First-principles data

With HSE06, we obtain for an O vacancy with added N near the interface of amorphous Al2O3 on amorphous InGaZnO4 (6.4 Å into the amorphous InGaZnO4 from interface 1) (remark: one site in one model; not checked against measurements) a binding energy with respect to atomic N (positive = exothermic binding), q = 0 → 0 of 3.08 eV. With r²SCAN, we obtain for V_O with added N near the a-SiO2/a-InGaZnO4 interface (model 2) (6.6 Å into the amorphous InGaZnO4 from interface 1) (remark: one site in one model; not checked against measurements) a binding energy with respect to atomic N (positive = exothermic binding), q = 0 → 0 of 5.33 eV and a nitrogen binding energy (positive when bound, relative to the free atom) for EF at the bottom of the conduction band of amorphous InGaZnO4 of 6.36 eV.